Compound; Space group; experiment; Functional; Remark; Result
Cu₁₈Ga₇HfIn₉MnO₃₆; P3m1; -; r2SCAN; the magnetic order is undecided; "largest atomic moment 4.25 μB; magnetisation 0.06 T; lead of parallel spins over the best other order 0.0 meV per magnetic atom"
Mn₂O₁₂SnTi₃; P-42₁m; -; r2SCAN+U; the magnetic order is undecided; "largest atomic moment 2.62 μB; magnetisation 0.38 T; lead of parallel spins over the best other order -1 meV per magnetic atom"
Cs3Hf12N16; P-6; -; r2SCAN+rVV10; the magnetic order is undecided; "largest atomic moment 0.21 μB; magnetisation 0.08 T; size of the spin polarisation at Fermi level 100 %"
La3O3(O2)2; C2/m; -; r2SCAN; the magnetic order is undecided; "largest atomic moment 0.37 μB; magnetisation 0.08 T; lead of parallel spins over the best other order 0.0 meV per magnetic atom"
Mn4Pt5; I4/mmm; -; LDA; -; "largest atomic moment 2.98 μB; magnetisation 0.00 T; size of the spin polarisation at Fermi level 0.00 %; lead of parallel spins over the best other order -271 meV per magnetic atom"
NiIr3; I4/mmm; -; r2SCAN; -; "largest atomic moment 0.73 μB; magnetisation 0.27 T; size of the spin polarisation at Fermi level 19 %; lead of parallel spins over the best other order 16 meV per magnetic atom"
CeSb₂U; P4/mmm; -; r2SCAN; the magnetic order is undecided; "largest atomic moment 2.68 μB; magnetisation 0.35 T; size of the spin polarisation at Fermi level 93 %"
NdNiO3; Pnma; ordered moment 0.8 μB (perovskite, for Nd, 0.2 K, small-moment Nd site); r2SCAN+U; 4f moments left out; "largest atomic moment 1.42 μB; magnetisation 0.21 T; size of the spin polarisation at Fermi level 100 %; lead of parallel spins over the best other order 38 meV per magnetic atom"
Fe₃Mn₂Zn; P4/mmm; -; r2SCAN; the magnetic order is undecided; "largest atomic moment 3.55 μB; magnetisation 0.00 T; size of the spin polarisation at Fermi level 0.00 %; lead of parallel spins over the best other order 0.0 meV per magnetic atom"
O₆Pb₂Ru; P4₂/mnm; -; r2SCAN; -; "largest atomic moment 1.17 μB; magnetisation 0.00 T; size of the spin polarisation at Fermi level 0.00 %; lead of parallel spins over the best other order -8 meV per magnetic atom"
Al₁₆Cu₁₅O₄₀Si₄; Cm; -; r2SCAN+U+rVV10; the magnetic order is undecided; "largest atomic moment 0.17 μB; magnetisation 0.01 T; size of the spin polarisation at Fermi level 100 %; lead of parallel spins over the best other order 0.0 meV per magnetic atom"
Cu₃LiO₁₂Ti₄; Im-3; -; r2SCAN; -; "largest atomic moment 0.64 μB; size of the spin polarisation at Fermi level 0.00 %"
Ba₂MnPd₂; P-3m1; -; r2SCAN; -; "largest atomic moment 4.16 μB; magnetisation 0.00 T; size of the spin polarisation at Fermi level 0.00 %; lead of parallel spins over the best other order -80 meV per magnetic atom"
CaCu5-type Fe₅Th; -; -; r2SCAN; -; "largest atomic moment 2.69 μB; magnetisation 1.47 T; size of the spin polarisation at Fermi level 59 %; lead of parallel spins over the best other order 132 meV per magnetic atom"
Pt₄₅Sc₁₂YZr₆; R3m; -; r2SCAN; the magnetic order is undecided; "largest atomic moment 0.11 μB; magnetisation 0.01 T; size of the spin polarisation at Fermi level 3 %"
ScCo2Al; Fm-3m; -; r2SCAN; the magnetic order is undecided; "largest atomic moment 0.64 μB; magnetisation 0.00 T; size of the spin polarisation at Fermi level 0.00 %; lead of parallel spins over the best other order -1 meV per magnetic atom"
KNb8O14; Pbam; -; r2SCAN; the magnetic order is undecided; "largest atomic moment 0.06 μB; magnetisation 0.04 T; size of the spin polarisation at Fermi level 68 %; lead of parallel spins over the best other order 4 meV per magnetic atom"
GdLuO₃; R-3; -; r2SCAN; -; "largest atomic moment 6.84 μB; magnetisation 0.00 T; lead of parallel spins over the best other order -3 meV per magnetic atom"
MnV2F12; R-3; -; r2SCAN+U+rVV10; the magnetic order is undecided; "largest atomic moment 4.17 μB; magnetisation 0.32 T; lead of parallel spins over the best other order 0.0 meV per magnetic atom"
AlFeW₉; R3m; -; r2SCAN; -; "largest atomic moment 2.63 μB; magnetisation 0.00 T; size of the spin polarisation at Fermi level 0.00 %; lead of parallel spins over the best other order -198 meV per magnetic atom"
Heusler Fe₂GaV; -; -; r2SCAN+rVV10; -; "largest atomic moment 2.14 μB; magnetisation 0.00 T; size of the spin polarisation at Fermi level 0.00 %"
GaSbTi; P4/nmm; -; r2SCAN; the magnetic order is undecided; "largest atomic moment 0.22 μB; magnetisation 0.00 T; size of the spin polarisation at Fermi level 0.00 %; lead of parallel spins over the best other order -1 meV per magnetic atom"
AuFe₂; I4/mmm; -; r2SCAN; -; "largest atomic moment 3.09 μB; magnetisation 0.00 T; size of the spin polarisation at Fermi level 0.00 %; lead of parallel spins over the best other order -5 meV per magnetic atom"
Sr9Fe5WO21; Cm; -; r2SCAN+U; the magnetic order is undecided; "largest atomic moment 3.85 μB; magnetisation 0.00 T; size of the spin polarisation at Fermi level 0.00 %; lead of parallel spins over the best other order -37 meV per magnetic atom"
N₃ScV₃Zr₂; P4/mmm; -; r2SCAN; -; "largest atomic moment 1.28 μB; magnetisation 0.03 T; size of the spin polarisation at Fermi level 24 %; lead of parallel spins over the best other order -110 meV per magnetic atom"
Mg2Ti5ReN8; Immm; -; r2SCAN; the magnetic order is undecided; "largest atomic moment 0.25 μB; magnetisation 0.00 T; size of the spin polarisation at Fermi level 0.00 %; lead of parallel spins over the best other order -2 meV per magnetic atom"
MnNi; P21/m; -; r2SCAN; -; "largest atomic moment 3.77 μB; magnetisation 0.00 T; size of the spin polarisation at Fermi level 0.00 %; lead of parallel spins over the best other order -5 meV per magnetic atom"
Li2Al2VO5; P-1; -; r2SCAN; -; "largest atomic moment 2.14 μB; magnetisation 0.00 T; lead of parallel spins over the best other order -242 meV per magnetic atom"
CaNiPt₄; Cmmm; -; r2SCAN; -; "largest atomic moment 0.70 μB; magnetisation 0.00 T; size of the spin polarisation at Fermi level 0.00 %; lead of parallel spins over the best other order -6.5 meV per magnetic atom"
Ca16CuTi15O48; P-1; -; r2SCANh; the magnetic order is undecided; "largest atomic moment 0.58 μB; magnetisation 0.01 T"
Al8V7SiO28; P1; -; HSE06; the magnetic order is undecided; "largest atomic moment 0.72 μB; magnetisation 0.16 T; lead of parallel spins over the best other order 0.0 meV per magnetic atom"
GaRhTi₆; Pmna; -; r2SCAN; the magnetic order is undecided; "largest atomic moment 0.33 μB; magnetisation 0.06 T; size of the spin polarisation at Fermi level 4 %; lead of parallel spins over the best other order 0.0 meV per magnetic atom"